First-principles data

| compound | space group | system | method | remark | result |
|---|---|---|---|---|---|
| Br2 Cl4 K2 Ru1 | I4/mmm | - | r2SCAN+D3(BJ)-ATM | - | volume 27 Å³/atom |
| In1 Rh5 Sc4 | P4/mmm | - | PBEsol | - | elastic constant C44 64.32 GPa; Poisson's ratio (Hill average) 0.316; longitudinal speed of sound in a polycrystal 5.439 km/s; transverse speed of sound in a polycrystal 2.819 km/s; elastic Debye temperature 371.6 K |
| CsCl-type TiRu | - | W_Ru defect, 1 out of 16 | r²SCAN | - | lattice constant a 3.072 Å; mean distance from the doped site to its 8 nearest neighbours 2.662 Å; change in volume per atom 0.515 % |
| Ba3CoTa2O9 | P-3m1 | neutral Ba vacancy (site 1 of 2), 30-atom cell | PBEsol+DMFT | - | largest lasting moment of a d shell in the paramagnet 3.732 μB; largest instantaneous moment of a d shell 3.764 μB |
| CaBe2Ge2-type SrPd2Sb2(100) surface | - | t_film = 6.9 Å | HSE06 | doubtful: it includes the strain energy of another functional's geometry | surface energy 0.8 J/m2 |
| Ta3MoSi2C6 | P3m1 | neutral Si-on-Mo antisite, 48-atom cell | PBEsol+DMFT | - | largest lasting moment of a d shell in the paramagnet 0.220 μB; largest instantaneous moment of a d shell 1.747 μB |
| chalcopyrite MgSiAs2 | - | - | PET-OMAD-S (machine-learned potential) | - | bulk modulus 60 GPa |
| Ge1 Ru4 Si3 | R3 | - | MACE-MPA-0 (machine-learned potential) | - | volume 14 Å³/atom |